{"compound": "GeO2/Ge(001)", "system": "Ge atom (bonded to 1 O at 1.79 Å and 3 Ge at 2.44 to 2.67 Å; 1.6 Å from the defect's centre; 1.5 Å into the Ge from the interface) at an O vacancy (charge 0; 0.9 Å into the Ge from the interface) in a stack", "method": "HSE06 ΔSCF", "remark": "atoms' shifts narrowly missed their lab check; one small model of the interface", "core-level Ge 2p binding-energy shift (relative to the same atom without the defect) [eV]": -0.32}
{"compound": "SiO2 on the (001) surface of Si0.75Ge0.25 constrained in plane to the silicon lattice", "system": "Ge atom (bonded to 2 Si at 2.40 to 2.41 Å and 1 Ge at 2.58 Å; 2.0 Å from the defect's centre; 8.1 Å into the Si0.75Ge0.25 from the other interface) at a Si vacancy (charge 0; 8.9 Å into the Si0.75Ge0.25 from the interface) in a stack", "method": "HSE06 ΔSCF", "remark": "atoms' shifts narrowly missed their lab check; one small model of the interface; the alloy is an ordered stand-in", "core-level Ge 2p binding-energy shift (relative to the same atom without the defect) [eV]": 0.09}
{"compound": "pseudomorphic Si0.5Ge0.5 on Si(001)", "system": "Ge atom (bonded to 2 Si at 2.38 Å and 2 Ge at 2.42 to 2.44 Å; 4.4 Å from the defect's centre; 0.7 Å into the Si0.5Ge0.5 from the interface) at interstitial H (charge -1; 0.5 Å into the Si from the interface) in a stack", "method": "PBEsol ΔSCF on HSE06 geometries", "remark": "atoms' shifts narrowly missed their lab check; one small model of the interface", "core-level Ge 2p binding-energy shift (relative to the mean line inside the Si0.5Ge0.5 without the defect) [eV]": -0.17, "initial-state part of the Ge 2p shift (relative to the mean line inside the Si0.5Ge0.5 without the defect) [eV]": -0.17, "final-state (screening) part of the Ge 2p shift (relative to the mean line inside the Si0.5Ge0.5 without the defect) [eV]": 0.00}
{"compound": "wurtzite AlN", "space_group": "P63mc", "system": "Ge on Al's site next to S on N's site, charge -2, atom: Ge with 2 N at 2.01 to 2.46 Å, 1 S at 2.32 Å and 3 Al at 2.44 to 2.62 Å, part of the defect", "method": "HSE06 ΔSCF on r²SCAN geometries", "remark": "such values missed their lab check", "core-level Ge 2p binding-energy shift (relative to Ge on Al's site at charge +1) [eV]": -4.43}